{"compound": "MgZnSnIrSbO₈(210) surface", "space_group": "P2₁2₁2₁, #19", "method": "DFT (r2SCAN)", "remark": "perhaps lowered by a distortion", "surface energy [J/m2]": 1.21}
{"compound": "CoSnIrTe₂S", "space_group": "P2₁, #4", "method": "r2SCAN+rVV10", "volume [Å³/atom]": 19.6}